DFT results

An O atom (bonded to 2 In and 1 Ga; 3.21 Å from the defect) at an O vacancy (charge +2; the missing O was bonded to 2 In and 1 Ga; nearest metals In at 2.4 Å, In at 2.5 Å, Ga at 2.9 Å, Ga at 3.0 Å and Zn at 3.1 Å) in amorphous InGaZnO4 with a low mass density of 5.53 g cm⁻³ was studied in r2SCAN (remark: such values missed their lab check; a learned potential made the glass), where its C_Q(¹⁷O) equals 5.42 MHz and its quadrupolar asymmetry equals 0.40.
The reaction Ru(PhEt)(Et-chd) → Ru(PhEt)* + Et-chd (Ru(PhEt)(Et-chd) = (1-ethyl-1,4-cyclohexadiene)(ethylbenzene)ruthenium) at a full inhibitor layer of (dimethylamino)trimethylsilane (bound by SiMe3(NMe2) + H* → SiC3H9* + C2H7N; 2.8 per nm²), less one molecule per cell, on amorphous SiO2 surface with an OH density of 4.1 nm⁻² (1.45 nm² supercell) was studied in r²SCAN+rVV10 (remark: not checked against measurements; from a constrained structure, not a true saddle; one patch of a glass that a learned potential made; the constraint may raise the top; the slab has a lower form; the top is only rough), where its E_TS relative to the separated reactants equals 2.46 eV, its barrier height measured from the adsorbed state equals 3.32 eV and its E_TS(inhibited) − E_TS(uninhibited), each at its best site equals 2.16 eV.
Within ωB97M-V//ωB97X-D3(BJ), the breakup of the free negative ion WF3Cl3⁻ into WF2Cl3⁻ and F fragments (remark: not checked against measurements) is found to have a ΔE of dissociation at 0 K of 4.89 eV.
Within HSE06 (partly with r²SCAN force constants) + T-matrix and Boltzmann transport, interstitial Ni in diamond cubic Si (Fd-3m) (neutral, 1e20 defects/cm³) (remark: the same calculation in r2SCAN missed its lab check; rough, as an atom is too loosely held to be harmonic) is found to have a reduction in lattice thermal conductivity at 300 K of 53 % and a defect-induced thermal resistivity at 300 K of 6.6 m K/kW.